Simulation summary

[r2SCAN meta-GGA] Cl substituting for Mo at the coincidence interface of tetragonal MoSi2(110) with N-terminated WC-type TaN(0001), one impurity atom per 0.71 nm², near-coincidence match of 4:9 surface cells, in-plane rotation 0.1°, misfit accommodated by straining TaN 2.8% and 2.5% (remark: not checked against measurements; an idealized interface, with no sites tried inside the TaN; may depend strongly on the coverage; the fracture surfaces are metastable; the host has moments that may be an artifact): impurity segregation energy to the cleaved TaN face from substitutional solution in bulk MoSi2 (negative favours segregation) = -10.79 eV
[r2SCAN meta-GGA] S substituting for Si at the coincidence interface of tetragonal MoSi2(110) with Ru(0001), one solute atom per 1.24 nm², matched at 7:19 surface cells, rotated by 4.2°, Ru strained by 1.6% and 1.3% (remark: not checked against measurements; an idealized interface, with no sites tried inside the Ru; the conductor would break within itself first): ΔE_seg (substitutional in bulk MoSi2 → Ru fracture surface, negative means binding) = -3.35 eV